Calculated properties

| Formula | System | Functional | Remark | Decrease in the lattice contribution to the thermal conductivity at 300 K [%] | Δ(1/κ) at 300 K [m K/kW] |
|---|---|---|---|---|---|
| elemental silicon | Ta on a lattice site, charge state q = 0, spin S = 1/2, defect density 1×10²⁰ cm⁻³ | r2SCAN + T-matrix and Boltzmann transport | this method missed its lab check; leaves out scattering by the defect's spin or reorientation; rough, as its electronic state depends on the k-points; sensitive to a small gap between the defect's levels | 70 | 14 |